According to PBEsol+D3, Sn$_{3}$SiS$_{4}$Se$_{4}$ in P1, triclinic (remark: doubtful: it includes the strain energy of another functional's geometry) has an enthalpy of mixing ΔH$_{mix}$ from the P1 end members SiSSe and SnSSe of -12.75 meV/atom.